First-principles data

With TM, we obtain for Pd2TeSeS2 in P1 (P1 order with 67% unlike pairs) (remark: doubtful: it includes the strain energy of another functional's geometry) an energy relative to the P21 ordering of -7.724 meV atom⁻¹.